Within rev-vdW-DF2, RuCp2 adsorbed on Ru(0001) is found to have a shortest C–Ru bond length between adsorbate and surface of 2.35 angstrom, a length of the longest Ru-C bond within the adsorbed species of 2.22 angstrom and a longest C–C bond in the adsorbed species of 1.47 angstrom.